PET-OMat-S+D3(BJ) (machine-learned potential) run on MgCdZn₄Se₆ (P3m1, no. 156), -2.25% uniaxial strain along [1-100] finished: elastic strain energy = 2.324 meV/atom, uniaxial stress (tension positive) = -1.348 GPa